Q: What does r²SCAN+rVV10 give for the ligand transfer F* + SiH4 → H* + SiH3F, which hands H to a top Ga atom (originally bonded to 3 F and 2 O) on fluorinated β-phase Ga₂O₃(010) with 11.6 F per square nanometre (1.37 nm^2 surface supercell) (remark: the surface is metastable, as it has a lower form)?
A: The H-Ga separation at the saddle point (bond formed in the reaction) is 1.61 Å, the Si-F separation at the saddle point (bond formed in the reaction) is 1.92 Å, the Si-H separation at the saddle point (bond broken in the reaction) is 1.72 Å, the F-Ga separation at the saddle point (bond broken in the reaction) is 2.89 Å and the lower limit of the imaginary vibrational frequency at the transition state is 213 1/cm.